Simulation summary

With r2SCAN, we obtain for MnNi2Ga3 (P4/mmm) a shear modulus μ of 56.4 GPa, a tensile modulus of 149 GPa, a Poisson's ratio σ of 0.32, a ρ of 8.36 g/cm3, a bulk modulus B of 137 GPa and a universal anisotropy factor AU of 1.9.

Calculations on Zn₅Al (Amm2) with r2SCAN yield a shear modulus μ of 17.6 GPa, a tensile modulus of 49.0 GPa, a Poisson's ratio σ of 0.39, a ρ of 6.56 g/cm3, a bulk modulus B of 62.9 GPa and a universal anisotropy factor AU of 3.1.

With r2SCAN, we obtain for Rh₆Pt (C2/m) a shear modulus μ of 153 GPa, a tensile modulus of 388 GPa, a Poisson's ratio σ of 0.27, a ρ of 13.8 g/cm3, a bulk modulus B of 282 GPa and a universal anisotropy factor AU of 0.25.

With r2SCAN, we obtain for Fe13Pt3 (Amm2) a shear modulus μ of 64.2 GPa, a tensile modulus of 173 GPa, a Poisson's ratio σ of 0.35, a ρ of 10.8 g/cm3, a bulk modulus B of 192 GPa and a universal anisotropy factor AU of 2.3.